zirconium oxide(100) slab (Pca2_1), 7.9 Å thin film / DFT-PBEsol / ionization energy: 7.34 eV
MgCuO3 (R-3), (0001) surface, 4.6 Å film / DFT-PBE / calculated band gap: 0.00 eV
ordered Hf0.5Zr0.5In(010) slab (P2_1/m), 10.2 Å thin film / DFT-PBEsol / mean distance to the nearest neighbour: 2.894 Å / distance between the film's outermost nuclei: 8.671 Å / shortest distance between two atoms: 2.752 Å
ZrHfN (Pmn2_1) / DFT-PBE / volume: 15.9 Å³ per atom
cadmium(II) selenide (P6_3/mmc) / DFT-PBE / lattice constant a: 4.064 Å / lattice constant c: 6.697 Å / density: 6.637 g/cm³ / mean distance to the nearest neighbour: 2.882 Å / shortest distance between two atoms: 2.882 Å; vs experiment: CdSe (P63mc): density = 5.66 g/cm³
AlGaS3(010) slab (Cm), 5.4 Å thin film / PBE+D3(BJ) (remark: doubtful: it includes the strain energy of another functional's geometry) / surface energy: 0.50 J/m²
CdHg2SeTe2 (P3m1), (11-20) surface, 4.6 Å film / DFT-PBE / surface energy: 0.10 J/m²
ordered Si0.5Ge0.5(10-10) slab (R-3m), 5.7 Å film with H-terminated surfaces / DFT-PBE / surface energy relative to the bulk and H2 molecules: 0.341 J/m²
MoTa, slab model of the (010) surface, roughly 9 Å in thickness, a {110} face of the cubic parent, outermost tantalum substituted with titanium / DFT (LDA) / density of states within about 0.2 eV of the Fermi level: 1.200 states/eV per atom
tantalum monoarsenide(100) slab (I4_1md), 3.4 Å thin film / DFT (LDA) / surface energy: 2.05 J/m²
PtK2H4(100) slab (I4/mmm), 11.3 Å thin film / DFT-PBEsol / surface energy: 0.25 J/m²
In2Cu(010) slab (C2/m), 8.6 Å thin film / RPBE / work function: 3.84 eV
MnCrP2S6 (C2) / rev-vdW-DF2 / density of states within about 0.2 eV of the Fermi level: 0.222 states/eV per atom / spin polarisation near the Fermi level: -91.88 % / largest spin moment on one atom: 3.936 μB
ScSbSeTe2 (R3m), two-dimensional crystal, layer count 2 / DFT (LDA) (remark: doubtful) / ionization energy: 3.65 eV
Ta4CN3 (Fmm2) / DFT-PBEsol / formation energy: -1.11 eV per atom
Ga2AlN3 (Fmm2) / rVV10 (remark: doubtful: it relaxed to a cell whose proportions differ from the given one's by over 8%) / volume: 13.8 Å³ per atom
ZrTe5, neutral Te vacancy (next to 4 Te and 2 Zr) in a sheet, 36-atom cell / DFT-PBEsol (remark: doubtful) / work function: 4.43 eV
GaIn5As6(010) slab (Cm), 19.4 Å thin film / DFT (r2SCAN) / ionization energy: 5.05 eV
6H-SiC (P63mc), N substituting for C (site 2 of 3), 4.17% N / AM05 / calculated widest gap near the Fermi level: 1.228 eV / calculated gap between filled and empty levels: 0.000 eV; vs experiment: undoped SiC (6H, P63mc): band gap = 2.86 eV (300 K)
Sc2AgTiN4 (P-6m2), neutral Ti-on-Ag antisite, 32-atom cell, from the pure elements / PET-OMAD-S (machine-learned potential) / formation energy: -7.58 eV
ordered Hf0.5Ti0.5Si (Pmc2_1), neutral V_Hf center (site 1 of 2), supercell of 32 atoms / DFT (LDA) / density of states within about 0.4 eV of the Fermi level: 0.424 states/eV per atom
rutile molybdenum(IV) oxide(001) slab, 6.4 Å thin film / DFT-PBEsol / surface energy: 1.19 J/m²
magnesium germanium nitride (R-3m), neutral V_Mg center, 28-atom cell, μi = μi(pure element) / revPBE (remark: doubtful: it includes the strain energy of another functional's geometry) / formation energy: 4.74 eV
CuAu-ordered In0.5Ga0.5Sb, neutral Li_i center, 32-atom cell, μi = μi(pure element) / SevenNet-0 (machine-learned potential) / formation energy: -0.55 eV
ordered HfSn0.5Si0.5O4 (I-4m2), neutral Sn_Hf center (8-fold site), 24-atom cell, μi = μi(pure element) / DFT (r2SCAN) (remark: doubtful: it includes the strain energy of another functional's geometry) / formation energy: 6.95 eV
Li2CsCl3(110) slab (Cmcm), 14.6 Å thin film / MS2 / electron affinity: 1.09 eV
AlZn (R-3m), Si_Al center, site fraction 1/16 / DFT-PBE / lattice constant a: 2.855 Å / lattice constant c: 13.48 Å / mean distance from the doped site to its 12 nearest neighbours: 2.817 Å / change in volume per atom: -0.248 %
Cu2ThGe2, slab model of the (100) surface, thickness t ≈ 8 Å (ordered-cell indices) / DFT-PBEsol / work function: 4.12 eV
In2GaAlN4 (Pm) / DFT (r2SCAN) / volume: 13.1 Å³ per atom
lithium nitrate (R-3c) / LAK / calculated widest gap near the Fermi level: 3.691 eV / calculated gap between filled and empty levels: 3.691 eV
VCo2Sn (Fm-3m) / DFT-PBEsol / density of states within about 0.4 eV of the Fermi level: 1.076 states/eV per atom / spin polarisation near the Fermi level: 26.58 % / largest spin moment on one atom: 1.041 μB
HfTi3 (P4/mmm), (110) surface, 8.5 Å film / DFT-PBE / mean distance to the nearest neighbour: 2.761 Å / distance between the film's outermost nuclei: 6.662 Å / shortest distance between two atoms: 2.704 Å